Computed values

gaseous SnMe2(OH)⁻, singlet, anion of: hydroxodimethyltin / ωB97X-D3(BJ) / Hirshfeld partial charge on tin 0.02 e / q_Hirshfeld per Me ligand -0.32 e / Hirshfeld (stockholder) charge of coordinated OH -0.38 e
gaseous SnHCl2, name: dichlorohydridotin / ωB97X-D3(BJ) / Hirshfeld partial charge on tin 0.45 e / Hirshfeld partial charge on hydrogen -0.05 e / charge on each chlorine atom by Hirshfeld partitioning -0.20 e / integrated spin density on the Sn atom (Hirshfeld partitioning) 0.65 / integrated spin density on the H atom (Hirshfeld partitioning) 0.14 / unpaired spin population on each chlorine from Hirshfeld analysis 0.10
gaseous Sn(OEt)⁺, singlet, cation of: ethoxotin / ωB97X-D3(BJ) / Hirshfeld partial charge on tin 1.01 e / stockholder (Hirshfeld) charge on the EtO ligand -0.02 e
gaseous SnF(OH), name: fluoro(hydroxo)tin / ωB97X-D3(BJ) / Hirshfeld partial charge on tin 0.58 e / Hirshfeld partial charge on fluorine -0.34 e / Hirshfeld (stockholder) charge of coordinated OH -0.24 e
gaseous SnMe3(OCH2CF3)⁻, doublet, anion of: trimethyl(2,2,2-trifluoroethoxo)tin / ωB97X-D3(BJ) (remark: the ion is at best metastable) / Hirshfeld partial charge on tin 0.31 e / least positive methyl ligand charge (Hirshfeld) -0.28 e / highest signed partial charge on one Me ligand (Hirshfeld partitioning) -0.23 e / Hirshfeld charge on the 2,2,2-trifluoroethoxo ligand -0.55 e / integrated spin density on the Sn atom (Hirshfeld partitioning) 0.56 / lowest Hirshfeld spin population among the CH3 ligands 0.02
gaseous SnMeI2⁻, singlet, anion of: diiodo(methyl)tin / ωB97X-D3(BJ) / Hirshfeld partial charge on tin 0.05 e / Hirshfeld charge of the methyl ligand -0.27 e / charge on each iodine atom by Hirshfeld partitioning -0.39 e
gaseous Sn(NCO)4, name: tetrakis(isocyanato)tin / ωB97X-D3(BJ) / Hirshfeld partial charge on tin 0.89 e / Hirshfeld charge on each isocyanato ligand -0.22 e
gaseous SnMe3(OAc)⁺, doublet, cation of: (acetato)trimethyltin / ωB97X-D3(BJ) / Hirshfeld partial charge on tin 0.71 e / least positive methyl ligand charge (Hirshfeld) 0.05 e / highest signed partial charge on one Me ligand (Hirshfeld partitioning) 0.23 e / Hirshfeld charge on the acetato ligand -0.04 e / integrated spin density on the Sn atom (Hirshfeld partitioning) 0.12 / lowest Hirshfeld spin population among the CH3 ligands 0.04
gaseous SnCl(OH)2⁺, singlet, cation of: chlorodihydroxotin / ωB97X-D3(BJ) / Hirshfeld partial charge on tin 1.06 e / Hirshfeld partial charge on chlorine 0.04 e / q_Hirshfeld per OH ligand -0.04 e
gaseous Sn(OAc)⁺, singlet, cation of: (acetato)tin / ωB97X-D3(BJ) / Hirshfeld partial charge on tin 1.01 e / Hirshfeld charge on the acetato ligand -0.01 e
gaseous SnClBr⁺, doublet, cation of: bromochlorotin / ωB97X-D3(BJ) / Hirshfeld partial charge on tin 0.86 e / Hirshfeld partial charge on chlorine 0.02 e / Hirshfeld partial charge on bromine 0.12 e / integrated spin density on the Sn atom (Hirshfeld partitioning) 0.49 / integrated spin density on the Cl atom (Hirshfeld partitioning) 0.21 / integrated spin density on the Br atom (Hirshfeld partitioning) 0.30
gaseous Sn(NMe2)2⁻, doublet, anion of: bis(dimethylamido)tin / ωB97X-D3(BJ) / Hirshfeld partial charge on tin -0.14 e / net charge on each dimethylamido ligand from Hirshfeld population analysis -0.43 e / integrated spin density on the Sn atom (Hirshfeld partitioning) 0.80 / ρ_spin(Hirshfeld) per NMe₂ ligand 0.10
gaseous SnMe3(tBu), name: (tert-butyl)trimethyltin / ωB97X-D3(BJ) / Hirshfeld partial charge on tin 0.49 e / q_Hirshfeld per Me ligand -0.13 e / q_Hirshfeld(tBu) -0.10 e
gaseous SnH2(NMe2)2⁻, doublet, anion of: bis(dimethylamido)dihydridotin / ωB97X-D3(BJ) (remark: the ion is at best metastable) / Hirshfeld partial charge on tin 0.17 e / lowest net charge from Hirshfeld population analysis on any single-atom H ligand of the central Sn -0.18 e / highest Hirshfeld atomic charge of a terminal hydrogen bound to the central tin -0.16 e / minimum Hirshfeld fragment charge q(NMe₂) of one dimethylamido ligand -0.42 e / maximum Hirshfeld charge among the dimethylamido ligands -0.41 e / integrated spin density on the Sn atom (Hirshfeld partitioning) 0.52
gaseous SnH2(py), name: dihydrido(pyridine)tin / ωB97X-D3(BJ) / Hirshfeld partial charge on tin 0.04 e / q_Hirshfeld of each terminal H on the central Sn -0.16 e / Hirshfeld charge on the pyridine ligand 0.28 e
gaseous SnH2(NH2), name: amidodihydridotin / ωB97X-D3(BJ) / Hirshfeld partial charge on tin 0.32 e / q_Hirshfeld of each terminal H on the central Sn -0.09 e / Hirshfeld group charge q(NH2) of the amido ligand -0.14 e / integrated spin density on the Sn atom (Hirshfeld partitioning) 0.68 / Hirshfeld spin on each terminal H bound directly to the central Sn 0.08 / Hirshfeld spin on NH2 0.16
gaseous SnH2Me2, name: dihydridodimethyltin / ωB97X-D3(BJ) / Hirshfeld partial charge on tin 0.44 e / q_Hirshfeld of each terminal H on the central Sn -0.10 e / q_Hirshfeld per Me ligand -0.12 e
gaseous Sn(SiH3)2⁻, doublet, anion of: bis(silyl)tin / ωB97X-D3(BJ) / Hirshfeld partial charge on tin -0.34 e / Hirshfeld charge on each silyl ligand -0.33 e / integrated spin density on the Sn atom (Hirshfeld partitioning) 0.78 / Hirshfeld spin population on each silyl ligand 0.11
gaseous SnCpMe3, name: (cyclopentadienyl)trimethyltin / ωB97X-D3(BJ) / Hirshfeld partial charge on tin 0.53 e / Hirshfeld charge of the cyclopentadienyl ligand -0.17 e / q_Hirshfeld per Me ligand -0.12 e
gaseous SnMe3(NCO)⁻, doublet, anion of: (isocyanato)trimethyltin / ωB97X-D3(BJ) / Hirshfeld partial charge on tin 0.35 e / least positive methyl ligand charge (Hirshfeld) -0.27 e / highest signed partial charge on one Me ligand (Hirshfeld partitioning) -0.22 e / Hirshfeld charge on the isocyanato ligand -0.63 e / integrated spin density on the Sn atom (Hirshfeld partitioning) 0.57 / lowest Hirshfeld spin population among the CH3 ligands 0.04
gaseous SnCl(NH2)2⁻, singlet, anion of: diamidochlorotin / ωB97X-D3(BJ) / Hirshfeld partial charge on tin 0.12 e / Hirshfeld partial charge on chlorine -0.49 e / sum of Hirshfeld atomic charges within each amido ligand -0.31 e
gaseous SnO(OH)2, name: dihydroxooxotin / ωB97X-D3(BJ) / Hirshfeld partial charge on tin 0.85 e / Hirshfeld charge of the monatomic O ligand on the Sn center -0.48 e / lowest net charge (Hirshfeld) on an individual hydroxido ligand -0.20 e / highest net Hirshfeld charge of any hydroxido ligand -0.17 e
gaseous SnCl2(OiPr)⁻, singlet, anion of: dichloro(isopropoxo)tin / ωB97X-D3(BJ) / Hirshfeld partial charge on tin 0.22 e / charge on each chlorine atom by Hirshfeld partitioning -0.39 e / net Hirshfeld charge on the OiPr ligand -0.44 e
gaseous SnMe3F, name: fluorotrimethyltin / ωB97X-D3(BJ) / Hirshfeld partial charge on tin 0.61 e / q_Hirshfeld per Me ligand -0.09 e / Hirshfeld partial charge on fluorine -0.34 e
gaseous SnMe3(CH2tBu)⁺, doublet, cation of: trimethyl(neopentyl)tin / ωB97X-D3(BJ) / Hirshfeld partial charge on tin 0.64 e / q_Hirshfeld per Me ligand -0.01 e / Hirshfeld charge on the neopentyl ligand 0.39 e / integrated spin density on the Sn atom (Hirshfeld partitioning) 0.18 / Hirshfeld spin population of each methyl group bound to the central atom 0.03 / Hirshfeld spin population on the neopentyl ligand 0.72
gaseous SnFBr2⁻, singlet, anion of: dibromofluorotin / ωB97X-D3(BJ) / Hirshfeld partial charge on tin 0.17 e / Hirshfeld partial charge on fluorine -0.38 e / charge on each bromine atom by Hirshfeld partitioning -0.40 e
gaseous SnHI2⁺, singlet, cation of: hydridodiiodotin / ωB97X-D3(BJ) / Hirshfeld partial charge on tin 0.65 e / Hirshfeld partial charge on hydrogen 0.02 e / charge on each iodine atom by Hirshfeld partitioning 0.17 e
gaseous SnH2Me⁻, singlet, anion of: dihydrido(methyl)tin / ωB97X-D3(BJ) / Hirshfeld partial charge on tin -0.28 e / q_Hirshfeld of each terminal H on the central Sn -0.20 e / Hirshfeld charge of the methyl ligand -0.33 e
gaseous SnH3Cl⁺, doublet, cation of: chlorotrihydridotin / ωB97X-D3(BJ) / Hirshfeld partial charge on tin 0.77 e / lowest net atomic charge on H from Hirshfeld population analysis 0.02 e / most positive hydrogen Hirshfeld atomic charge 0.07 e / Hirshfeld partial charge on chlorine 0.12 e / integrated spin density on the Sn atom (Hirshfeld partitioning) 0.18 / minimum Hirshfeld spin population on any H atom 0.01
gaseous Sn(O2CH)2⁻, doublet, rearranged, anion of: bis(formato)tin / ωB97X-D3(BJ) / Hirshfeld partial charge on tin 0.07 e / integrated spin density on the Sn atom (Hirshfeld partitioning) 0.88
gaseous Sn(allyl)⁺, singlet, cation of: (allyl)tin / ωB97X-D3(BJ) / Hirshfeld partial charge on tin 0.77 e / Hirshfeld partial charge on the allyl moiety 0.23 e
gaseous SnS⁺, doublet, cation of: tin monosulfide / ωB97X-D3(BJ) / Hirshfeld partial charge on tin 0.93 e / Hirshfeld partial charge on sulfur 0.07 e / integrated spin density on the Sn atom (Hirshfeld partitioning) 0.09 / integrated spin density on the S atom (Hirshfeld partitioning) 0.91